First-principles data

compound, symmetry, functional, total magnetic moment per atom [μB per atom]
Co2 Fe2 Ni1 Pt1, Amm2, vdW-DF, 1.67